Simulation summary

alpha-quartz silica in P3_221, C substituting for O adjacent to F substituting for O (C_O–F_O); HSE06 (remark: C_O–F_O(+1) has rearranged away from the named sites); binding energy for C_O[0] + F_O[+] ⇌ (C_O-F_O)[+] (positive means attraction) 0.58 eV
monoclinic hafnium oxide in P2_1/c, Ca substituting for Hf adjacent to the H interstitial (Ca_Hf–H_i); HSE06; binding energy for Ca_Hf[2-] + H_i[+] ⇌ (Ca_Hf-H_i)[-] (positive means attraction) 0.88 eV; binding energy for Ca_Hf[2-] + H_i[-] ⇌ (Ca_Hf-H_i)[3-] (positive means attraction) -0.20 eV